H(i)–H(i) in monoclinic ZrO2 (charge 0, atom: Zr with 2 H at 2.06 to 2.11 Å and 7 O at 2.09 to 2.27 Å, 2.1 Å from the defect) was studied in PBEsol ΔSCF on r2SCAN geometries (remark: such values missed their lab check, which had only other elements), where its Zr 3d core-level shift (CLS) referenced to the ideal bulk crystal equals -0.03 eV.